DFT results

1. Si(111), with one H on each top Si atom, etch step (*Si)SiI3 + I(g) → *Si• + SiI4(g) (I• breaking the last Si-Si back bond), 1.15 nm² cell: r²SCAN+rVV10 (remark: without the halogen atom's spin-orbit coupling) zero-point correction to the adsorption energy before reaction 0.01 eV, zero-point correction to the reaction energy (from the separated reactants to the separated products) 0.00 eV